Calculated properties

## Ta2SSe3 (space group P3m1)
PBE+D3(BJ) results
remark: doubtful
density of electronic states g(E) within roughly 0.4 eV on either side of the Fermi level: 0.637 states/eV per atom

## Mg4AlSb (space group R-3m), Ag-for-Mg substitution (Ag_Mg) (10-fold site), 1 in 16
GGA-PBEsol results
density of electronic states g(E) within roughly 0.4 eV on either side of the Fermi level: 0.229 states/eV per atom

## Hf3MoN2 (space group C2)
rev-vdW-DF2 results
density of electronic states g(E) within roughly 0.4 eV on either side of the Fermi level: 0.522 states/eV per atom

## W2MoSi6 (space group Fmmm), Nb substituting for W, 1 in 6
optB88-vdW results
density of electronic states g(E) within roughly 0.4 eV on either side of the Fermi level: 0.179 states/eV per atom

## HfTiC2 (space group R-3m), neutral Ti-on-Hf antisite (Ti_Hf), 28-atom cell
GGA-PBE results
density of electronic states g(E) within roughly 0.4 eV on either side of the Fermi level: 0.164 states/eV per atom

## Ti3Al5 (space group Pmmm), neutral Ti-on-Al antisite (Ti_Al) (site 1 of 4), 32-atom cell
GGA-PBEsol results
density of electronic states g(E) within roughly 0.4 eV on either side of the Fermi level: 0.664 states/eV per atom

## dimagnesium plumbide (space group Fm-3m)
revTPSS results
density of electronic states g(E) within roughly 0.4 eV on either side of the Fermi level: 0.161 states/eV per atom

## SrAlSi (space group P-6m2), neutral Al-on-Si antisite, 24-atom cell
MS2 results
density of electronic states g(E) within roughly 0.4 eV on either side of the Fermi level: 0.370 states/eV per atom

## ZrTe2 (space group P-3m1), I substituting for Te, under +1% of biaxial strain in the (0001) plane, 25% I
SCAN results
density of electronic states g(E) within roughly 0.4 eV on either side of the Fermi level: 0.435 states/eV per atom

## Si4C3Ge (space group Amm2)
SCAN results
density of electronic states g(E) within roughly 0.4 eV on either side of the Fermi level: 0.099 states/eV per atom

## LiPd2Sn (space group Fm-3m), Au-for-Pd substitution (Au_Pd), 1 in 16
GGA-PBEsol results
density of electronic states g(E) within roughly 0.4 eV on either side of the Fermi level: 0.401 states/eV per atom

## Pt2Ge (space group P31m), neutral Ge vacancy (V_Ge) (site 1 of 2), 27-atom cell
GGA-PBEsol results
density of electronic states g(E) within roughly 0.4 eV on either side of the Fermi level: 0.409 states/eV per atom

## LaYPd5Zn5 (space group P3m1)
GGA-PBEsol results
density of electronic states g(E) within roughly 0.4 eV on either side of the Fermi level: 0.421 states/eV per atom

## WMoTe4 (space group P21/m), Ta-for-W substitution (Ta_W), 1 in 4
rVV10 results
density of electronic states g(E) within roughly 0.4 eV on either side of the Fermi level: 0.358 states/eV per atom

## TaW3Se8 (space group Pmm2)
optB88-vdW results
remark: doubtful
density of electronic states g(E) within roughly 0.4 eV on either side of the Fermi level: 0.260 states/eV per atom

## titanium trialuminide (space group C2/m), Hf-for-Ti substitution (Hf_Ti), 1 in 6
GGA-PBEsol results
density of electronic states g(E) within roughly 0.4 eV on either side of the Fermi level: 0.576 states/eV per atom

## Ti2SiGe (space group C2/m)
GGA-PBEsol results
density of electronic states g(E) within roughly 0.4 eV on either side of the Fermi level: 0.633 states/eV per atom

## ScGaAl2As4 (space group I4/mmm), C-for-As substitution (C_As) (next to 2 Al, 2 Ga and 2 Sc), 1 in 16
LAK results
density of electronic states g(E) within roughly 0.4 eV on either side of the Fermi level: 0.284 states/eV per atom

## cobalt disulphide (space group Pa-3)
rSCAN results
density of electronic states g(E) within roughly 0.4 eV on either side of the Fermi level: 0.328 states/eV per atom
degree of spin polarisation around E_F: 91.99 %
maximum atom-resolved spin moment: 0.944 Bohr magnetons
experiment: ordered moment 0.882 μB (pyrite type, single crystal, for Co, 20 K, unpolarised neutron diffraction)

## Ta2WTiSi4 (space group Pmm2), neutral Ta vacancy (V_Ta) (next to 6 Si, 2 Ta and 4 W), 32-atom cell
DFT-LDA results
density of electronic states g(E) within roughly 0.4 eV on either side of the Fermi level: 0.576 states/eV per atom

## RuSi2 (space group Fm-3m)
GGA-PBE results
density of electronic states g(E) within roughly 0.4 eV on either side of the Fermi level: 0.650 states/eV per atom

## Zr2Ga (space group I4/mcm), neutral Zr vacancy (V_Zr), 24-atom cell
optB88-vdW results
density of electronic states g(E) within roughly 0.4 eV on either side of the Fermi level: 1.066 states/eV per atom

## Nb4CN (space group P21/m), Hf-for-Nb substitution (Hf_Nb) (next to 3 C), 6.25% Hf
r2SCAN+rVV10 results
density of electronic states g(E) within roughly 0.4 eV on either side of the Fermi level: 0.404 states/eV per atom

## MgCu2-type SrAl2 (space group Fd-3m)
DFT-LDA results
remark: doubtful: the average over energy may be far from the value at the Fermi level itself, and can even change the other way
density of electronic states g(E) within roughly 0.4 eV on either side of the Fermi level: 0.563 states/eV per atom